Calculated properties

With r2SCAN shifted to the HSE06 gap, we obtain for Y2NpPuO8 (Pmmm, no. 47) an α_direct at λ = 589 nm of 45 per μm.

Calculations on the AgIn5Se8(001) (P-42m)/Pb2ZrTiO6(110) (I4mm) [perovskite (100)] heterojunction with r2SCAN+rVV10 with HSE06 band edges (remark: this method missed its lab check) yield a conduction band offset (film relative to the substrate) of -2.28 eV.

With r2SCAN + spin-orbit coupling, we obtain for Mn2Co (I4/mmm, no. 139) a μ_orb of Mn (spins ∥ c) of 0.011 μ_B, a μ_orb of Mn (spins ∥ a) of 0.009 μ_B and a μ_orb of Co (spins ∥ a) of 0.055 μ_B.

With r²SCAN, we obtain for Ta4Ir2N (Fd-3m, no. 227) a principal EFG component V_zz at the Ir site of 11.7 ×10²¹ V/m², an Ir quadrupolar asymmetry parameter η_Q of 0.00, an Ir quadrupolar coupling constant C_Q (absolute value) of 230 MHz and a maximum iridium nuclear quadrupole resonance (NQR) frequency of 115 MHz.

With r²SCAN, we obtain for Rb4OsO4 (I4/m, no. 87) an Os quadrupolar coupling constant C_Q (absolute value) of 622 MHz and a maximum osmium nuclear quadrupole resonance (NQR) frequency of 311 MHz.

With r2SCAN+rVV10, we obtain for a neutral missing gallium atom in luzonite-type In3GaAs4 (P-43m, no. 215) (Ga-rich) (remark: ends as As on Ga's site beside a vacancy of As) an energy of formation of 3.05 eV.

With r2SCAN + spin-orbit coupling, we obtain for holes in Na2SnO3 (C2/c) (remark: The holes are so heavy that they may hop rather than move in bands, which the calculation assumes) a peak τ-scaled power factor σS²/τ at room temperature of 13 ×10¹⁰ W/(m K² s), a peak τ-scaled power factor σS²/τ at 600 K of 14 ×10¹⁰ W/(m K² s) and a peak τ-scaled power factor σS²/τ at 900 K of 15 ×10¹⁰ W/(m K² s).

Calculations on Ba2Pt4AuSn3 (P-4m2, no. 115) with r²SCAN yield a Ba quadrupolar asymmetry parameter η_Q of 0.10, a principal EFG component V_zz at the Au site of 8.62 ×10²¹ V/m² and an Au quadrupolar asymmetry parameter η_Q of 0.00.

Calculations on the 193Ir Mössbauer resonance in CoIr2Ga4 (R-3m, no. 166) with r²SCAN yield an Ir Mössbauer ΔE_Q of 0.32 mm/s, a principal EFG component V_zz at the Ir site of 2.07 ×10²¹ V/m² and an Ir quadrupolar asymmetry parameter η_Q of 0.00.

Calculations on the 197Au Mössbauer resonance in EuAuIn (Pnma, no. 62) with r²SCAN yield an Au Mössbauer ΔE_Q of 2.42 mm/s, a principal EFG component V_zz at the Au site of 22.7 ×10²¹ V/m² and an Au quadrupolar asymmetry parameter η_Q of 0.21.

With r²SCAN, we obtain for Ba4MgZn (P4/mmm) a Mg quadrupolar asymmetry parameter η_Q of 0.00 and a Zn quadrupolar asymmetry parameter η_Q of 0.00.

With HSE06, we obtain for NaCaMnBr6 (P312) a calculated band gap E_g of 0.34 eV.

With r²SCAN, we obtain for Co6Ni8Pt (R-3, no. 148) a principal EFG component V_zz at the Pt site of -2.23 ×10²¹ V/m² and a Pt quadrupolar asymmetry parameter η_Q of 0.00.

With r²SCAN, we obtain for MgSe2O7 (P-1) (at 300 K) a median relaxation time τ of the heat carriers in the most thermally resistive direction of 5.4 ps.

With r2SCAN with HSE06 band edges, we obtain for interstitial oxygen in two-layer pseudowollastonite (calcium metasilicate) a zero-phonon line energy E_ZPL for capture of an electron by the defect with charge +1 of 5.50 eV, a reorganization energy for electron capture by the q = +1 defect of 1.59 eV, a mean phonon energy of the q → q − 1 electron-capture transition with q = +1 of 77 meV, a lower limit on the Huang–Rhys factor for electron capture by a center of charge +1 of 20.7, a classical activation energy for non-radiative electron capture by a centre of charge +1 of 2.40 eV and a vertical emission energy for radiative electron capture by the +1 state of 3.91 eV.

Calculations on CsPrHgSe3 (Cmcm, no. 63) with r2SCAN+rVV10 yield a principal EFG component V_zz at the Hg site of -19.2 ×10²¹ V/m² and a Hg quadrupolar asymmetry parameter η_Q of 0.28.